Computed values

Task: estimate the transition-state theory on optB88-vdW//r2SCAN+rVV10 (no better than guessing on published processes) result for the initial uptake of MoOF4 after the inhibitor acetylacetone (enol) (100 Pa; a layer with a one-molecule gap in each cell wherever it stays) on uncovered Mo(110) vs. NH2/NH-terminated amorphous Si3N4 (4.3 and 4.3 per nm² respectively) (precursor pressure of 10 Pa) (remark: r2SCAN+rVV10 missed its lab check on sticking probabilities; first steps on ideal surfaces, not a film's selectivity; one patch of a glass that a learned potential made; the slab has a lower form; this approach missed its lab check on selectivity; uptake on Mo(110) may be too high).
Answer: log10 of the uptake rate on Mo(110) over that on Si3N4 (250 °C) 9.7 and log10 of the uptake rate on Mo(110) over that on Si3N4 (400 °C) 8.5